Calculations on the (010) face of YSc5N6 (Cmmm) (6.8 Å film) with r2SCAN yield an electron affinity of 3.2 eV.
With r2SCAN+D4, we obtain for the (11-20) face of CdBe4S3Se2 (R3m) (3.6 Å film) an electron affinity of 3.0 eV.
Calculations on the (001) face of scheelite-type HfGeO4 (10.4 Å film) with HSE06@PBE yield an electron affinity of 3.2 eV.
Calculations on the (11-20) face of HgZnSeTe (P3m1) (8.6 Å film) with HSE06+D3(BJ) yield an electron affinity of 4.1 eV.
With revPBE+D3(BJ), we obtain for an atomically thin sheet of Al2BN3 an electron affinity of 1.9 eV.
Calculations on the (10-10) face of wurtzite BP (P6_3mc) (8.3 Å film) with HSE06@PBE yield an electron affinity of 4.1 eV.
With HSE06@PBE, we obtain for an atomically thin sheet of antimonselite (Sb2Se3) (1 layer) an electron affinity of 4.3 eV. In the lab, Sb2Se3 (Pnma) shows an electron affinity of 4.15 eV.
With PBE, we obtain for the (010) face of orthorhombic ZnGeN2 (9.7 Å film) an electron affinity of 4.5 eV.